First-principles data

* monoclinic HfO2 (space group P21/c), C on O's site next to a vacancy of O, in its lowest form at each charge: DD-r2SCAN (remark: not checked against measurements) V_rel (q = -1, E_F = VBM) 6.8 Å³, Ω_rel for q = -1 with E_F at the conduction-band minimum 5.6 Å³
* cubic vanadium (space group Im-3m), O in an interstitial position, O at its preferred site, with 6 V in its coordination shell: r2SCAN meta-GGA (remark: run without spin, though r2SCAN would give the crystal moments; rough, from a coarse k-mesh) Ω_rel 5.8 Å³
* cubic boron nitride, complex formed by In incorporated on the B sublattice and a B monovacancy, in the energetically most favorable arrangement on its migration route: r2SCAN meta-GGA (remark: a rival form or path lies close; not checked against measurements) V_rel (q = -3, E_F = VBM) 19.2 Å³, Ω_rel for q = -3 with E_F at the conduction-band minimum 17.5 Å³
* tetragonal zirconium trialuminide (space group I4/mmm), Cl incorporated on the Al sublattice, 4e sublattice of Al, Strukturbericht D0_23: r2SCAN meta-GGA relaxation volume V_rel calculated with a supercell of 200 lattice sites 5.1 Å³, distance from the point-defect atom to the closest zirconium atom 2.76 angstrom, off-centre displacement of the Cl defect atom from its site 0.13 angstrom, Bader charge on the Cl point-defect atom -0.94 e
* sinoite (disilicon dinitride oxide), H in an interstitial position, in the energetically most favorable arrangement on its migration route: GGA-PBEsol (remark: a rival form or path lies close; not checked against measurements) V_rel (q = -1, E_F = VBM) 5.9 Å³, Ω_rel for q = -1 with E_F at the conduction-band minimum -4.5 Å³
* diamond-cubic Ge (space group Fd-3m), C on Ge's site next to interstitial H, in its lowest form at each charge: HSE06 hybrid DFT V_rel (q = -1, E_F = VBM) -15.8 Å³, Ω_rel for q = -1 with E_F at the conduction-band minimum -24.0 Å³, rate of change of the formation energy with equibiaxial tensile strain in (001), charge -1, Fermi level at the top of the valence band 93 meV/%, dE_f/dε for uniaxial stress ∥ [110] (ε > 0 in tension, q = -1, E_F = E_VBM, min. over orientations) -6 meV/%, strain coefficient of the formation energy (tension positive) for uniaxial loading along [110] with free lateral relaxation, most positive over orientations, charge -1, Fermi level at E_V 97 meV/%
* B2 nickel monoaluminide, Cr incorporated on the Al sublattice: RPBE (remark: not checked against measurements) Ω_rel 1.0 Å³, m_loc (solute) 2.8 μB, change in total magnetic moment due to the defect 3.3 μB, dE_f/dε for biaxial strain in the (001) plane, tension positive -7 meV/%, strain derivative of the defect formation energy under uniaxial tension along [100] -2 meV/%
* zinc-blende AlAs (space group F-43m), vacancy of Al, in its lowest form at each charge: r2SCAN meta-GGA (remark: the same atoms are lower as another defect; the spin is unsure; not checked against measurements) V_rel (q = +1, E_F = VBM) 1.4 Å³, Ω_rel for q = +1 with E_F at the conduction-band minimum -1.7 Å³, min. slope of formation energy vs. (001) biaxial tensile strain across orientational variants of the defect, q = +1, E_F = VBM -38 meV/%, maximum dE_f/dε over defect orientations for biaxial tensile strain in the (001) plane, q = +1, E_F at the VBM 9 meV/%, dE_f/dε for uniaxial stress ∥ [110] (ε > 0 in tension, q = +1, E_F = E_VBM, min. over orientations) -19 meV/%, strain coefficient of the formation energy (tension positive) for uniaxial loading along [110] with free lateral relaxation, most positive over orientations, charge +1, Fermi level at E_V 4 meV/%
* magnesium oxide, Ga in an interstitial position, in the energetically most favorable arrangement on its migration route: r2SCAN meta-GGA (remark: a rival form or path lies close; not checked against measurements) V_rel (q = +1, E_F = VBM) 29.5 Å³, Ω_rel for q = +1 with E_F at the conduction-band minimum 39.3 Å³
* InGaZnO4 (space group P2/m), interstitial H next to interstitial O, with its cations ordered, in its lowest form at each charge: DD-r2SCAN (remark: not checked against measurements) V_rel (q = -1, E_F = VBM) 12.6 Å³, Ω_rel for q = -1 with E_F at the conduction-band minimum 8.9 Å³, rate of change of the formation energy with equibiaxial tensile strain in (001), charge -1, Fermi level at the top of the valence band -272 meV/%, ∂E_form/∂ε for [100] uniaxial loading with free lateral relaxation, tensile strain positive, charge -1, Fermi energy at the VBM -68 meV/%
* aluminum nitride, Cl incorporated on the N sublattice, charge-state-specific ground-state geometry: r2SCAN meta-GGA (remark: not checked against measurements) V_rel (q = +1, E_F = VBM) 14.2 Å³, Ω_rel for q = +1 with E_F at the conduction-band minimum 21.0 Å³, rate of change of the formation energy with equibiaxial tensile strain in (001), charge +1, Fermi level at the top of the valence band -164 meV/%, dE_f/dε for uniaxial stress ∥ [100] (ε > 0 in tension, q = +1, E_F = E_VBM, min. over orientations) -65 meV/%, strain coefficient of the formation energy (tension positive) for uniaxial loading along [100] with free lateral relaxation, most positive over orientations, charge +1, Fermi level at E_V -45 meV/%
* gold, substitutional Ti atom: r2SCAN meta-GGA (remark: the same calculation in PBEsol missed its lab check) Ω_rel -1.1 Å³, dE_f/dε for biaxial strain in the (111) plane, tension positive 6 meV/%, strain derivative of the defect formation energy under uniaxial tension along [100] 1 meV/%
* α-Al2O3 (space group R-3c), Nb on Al's site, in its lowest form at each charge: r2SCAN meta-GGA (remark: not checked against measurements) V_rel (q = +1, E_F = VBM) 9.5 Å³, Ω_rel for q = +1 with E_F at the conduction-band minimum 17.5 Å³
* silicon, Ta in an interstitial position, charge-state-specific ground-state geometry: HSE06 hybrid DFT V_rel (q = -1, E_F = VBM) 3.7 Å³, Ω_rel for q = -1 with E_F at the conduction-band minimum 6.6 Å³, rate of change of the formation energy with equibiaxial tensile strain in (001), charge -1, Fermi level at the top of the valence band -29 meV/%, ∂E_form/∂ε for [110] uniaxial loading with free lateral relaxation, tensile strain positive, charge -1, Fermi energy at the VBM -13 meV/%
* ruthenium, Cu–vacancy pair, in the energetically most favorable arrangement on its migration route: RPBE (remark: the same calculation in PBEsol missed its lab check) Ω_rel -4.7 Å³
* zinc-blende Si₀.₅Ge₀.₅, O in an interstitial position, chemically ordered alloy, most stable configuration at every charge state: r2SCAN meta-GGA (remark: not checked against measurements) relaxation volume of the defect with charge 0 12.9 Å³, biaxial strain coefficient of the defect formation energy ((001) plane, tensile positive), lowest value over all orientations, charge state 0 -93 meV/%, (dE_f/dε_∥)_max over orientations, (001) biaxial strain, tension positive, q = 0 -86 meV/%, rate of change of the formation energy with uniaxial-stress tensile strain along [110], q = 0, lowest value over orientations -94 meV/%, rate of change of the formation energy with uniaxial-stress tensile strain along [110], q = 0, highest value over orientations 4 meV/%
* hexagonal La2O3 (space group P-3m1), Y on La's site, in its lowest form at each charge: HSEsol (remark: not checked against measurements) V_rel (q = +1, E_F = VBM) -3.4 Å³, Ω_rel for q = +1 with E_F at the conduction-band minimum -3.2 Å³
* cubic indium(III) oxide, complex formed by Al incorporated on the In sublattice and N incorporated on the O sublattice, charge-state-specific ground-state geometry: DD-r2SCAN (remark: not checked against measurements) V_rel (q = +1, E_F = VBM) -8.5 Å³, Ω_rel for q = +1 with E_F at the conduction-band minimum -2.8 Å³, min. slope of formation energy vs. (001) biaxial tensile strain across orientational variants of the defect, q = +1, E_F = VBM 45 meV/%, maximum dE_f/dε over defect orientations for biaxial tensile strain in the (001) plane, q = +1, E_F at the VBM 179 meV/%, dE_f/dε for uniaxial stress ∥ [110] (ε > 0 in tension, q = +1, E_F = E_VBM, min. over orientations) -4 meV/%, strain coefficient of the formation energy (tension positive) for uniaxial loading along [110] with free lateral relaxation, most positive over orientations, charge +1, Fermi level at E_V 102 meV/%
* diamond (carbon), O in an interstitial position, charge-state-specific ground-state geometry: DD-r2SCAN relaxation volume of the defect with charge 0 9.8 Å³, biaxial strain coefficient of the defect formation energy ((001) plane, tensile positive), lowest value over all orientations, charge state 0 -511 meV/%, (dE_f/dε_∥)_max over orientations, (001) biaxial strain, tension positive, q = 0 -509 meV/%, rate of change of the formation energy with uniaxial-stress tensile strain along [110], q = 0, lowest value over orientations -462 meV/%, rate of change of the formation energy with uniaxial-stress tensile strain along [110], q = 0, highest value over orientations -44 meV/%
* alpha-quartz silica, Be incorporated on the Si sublattice, charge-state-specific ground-state geometry: DD-r2SCAN (remark: not checked against measurements) V_rel (q = -2, E_F = VBM) -3.1 Å³, Ω_rel for q = -2 with E_F at the conduction-band minimum -44.4 Å³, rate of change of the formation energy with equibiaxial tensile strain in (001), charge -2, Fermi level at the top of the valence band -3 meV/%, ∂E_form/∂ε for [100] uniaxial loading with free lateral relaxation, tensile strain positive, charge -2, Fermi energy at the VBM -1 meV/%
* L12 scandium trialuminide, Ir incorporated on the Al sublattice: GGA-PBEsol (remark: not checked against measurements) Ω_rel -3.8 Å³, lowest (most negative or least positive) strain derivative of the formation energy among defect orientations, (001) biaxial tension 8 meV/%, upper bound over defect orientations of the formation energy change per unit tensile biaxial strain in the (001) plane 47 meV/%, strain derivative of the defect formation energy for uniaxial stress along [100] (tensile strain positive), minimum over defect orientations 3 meV/%, maximum ∂E_form/∂ε over orientations, uniaxial tension along [100] with lateral relaxation 35 meV/%
* hexagonal zirconium (space group P6₃/mmc), H in an interstitial position, most favorable site excluding ZPE, H with 4 Zr as nearest neighbors: r2SCAN meta-GGA (remark: rough, from a coarse k-mesh) Ω_rel 3.3 Å³
* hexagonal Zr₄Al₃ (space group P6/mmm), C in an interstitial position: r2SCAN meta-GGA relaxation volume V_rel calculated with a supercell of 189 lattice sites 11.5 Å³, distance from the point-defect atom to the closest zirconium atom 2.09 angstrom, Bader charge on the C point-defect atom -1.85 e
* gallium nitride, Fe incorporated on the Ga sublattice, charge-state-specific ground-state geometry: HSE06 hybrid DFT (remark: not checked against measurements) V_rel (q = -1, E_F = VBM) 3.1 Å³, Ω_rel for q = -1 with E_F at the conduction-band minimum -3.0 Å³, rate of change of the formation energy with equibiaxial tensile strain in (001), charge -1, Fermi level at the top of the valence band -39 meV/%, dE_f/dε for uniaxial stress ∥ [100] (ε > 0 in tension, q = -1, E_F = E_VBM, min. over orientations) -17 meV/%, strain coefficient of the formation energy (tension positive) for uniaxial loading along [100] with free lateral relaxation, most positive over orientations, charge -1, Fermi level at E_V -5 meV/%
* molybdenum, substitutional Au atom: RPBE (remark: the same calculation in PBEsol missed its lab check) Ω_rel 2.0 Å³, dE_f/dε for biaxial strain in the (110) plane, tension positive -34 meV/%, strain derivative of the defect formation energy under uniaxial tension along [100] -15 meV/%
* 4H-silicon carbide (space group P6₃mc), Os incorporated on the Si sublattice, charge-state-specific ground-state geometry: DD-r2SCAN (remark: not checked against measurements) V_rel (q = +1, E_F = VBM) 5.6 Å³, Ω_rel for q = +1 with E_F at the conduction-band minimum 6.1 Å³, rate of change of the formation energy with equibiaxial tensile strain in (001), charge +1, Fermi level at the top of the valence band -199 meV/%, dE_f/dε for uniaxial stress ∥ [100] (ε > 0 in tension, q = +1, E_F = E_VBM, min. over orientations) -84 meV/%, strain coefficient of the formation energy (tension positive) for uniaxial loading along [100] with free lateral relaxation, most positive over orientations, charge +1, Fermi level at E_V -70 meV/%
* orthorhombic titanium disilicide (space group Fddd), S in an interstitial position, a shortest, b intermediate, c longest: r2SCAN meta-GGA (remark: a host atom left its site as it relaxed) relaxation volume V_rel calculated with a supercell of 192 lattice sites 17.6 Å³, distance from the point-defect atom to the closest silicon atom 2.18 angstrom
* GaSb (space group F-43m), B on Ga's site at the antiphase boundary on (110), charge 0: r2SCAN (VASP) relaxation volume at a bulk-like site far from the fault plane -25.2 Å³
* monoclinic ZrO2 (space group P21/c), Te on O's site, in its lowest form at each charge: HSE06 hybrid DFT (remark: not checked against measurements) relaxation volume of the defect with charge 0 12.9 Å³, strain derivative of the formation energy in charge state 0 under tensile biaxial strain in the (001) plane -472 meV/%, strain coefficient of the formation energy for uniaxial stress along [100], tension positive, charge state q = 0 -69 meV/%
* B1 tantalum carbide, Sc incorporated on the Ta sublattice: GGA-PBEsol (remark: not checked against measurements) Ω_rel 1.1 Å³, dE_f/dε for biaxial strain in the (001) plane, tension positive -39 meV/%, strain derivative of the defect formation energy under uniaxial tension along [100] -17 meV/%
* aluminum, Si–vacancy pair, in the energetically most favorable arrangement on its migration route: GGA-PBEsol (remark: a rival form or path lies close; this method missed its lab check) Ω_rel -7.9 Å³
* monoclinic gallium(III) oxide, Al incorporated on the Ga sublattice, charge-state-specific ground-state geometry: r2SCAN meta-GGA (remark: not checked against measurements) relaxation volume of the defect with charge 0 -3.4 Å³, strain derivative of the formation energy in charge state 0 under tensile biaxial strain in the (001) plane 56 meV/%, strain coefficient of the formation energy for uniaxial stress along [100], tension positive, charge state q = 0 11 meV/%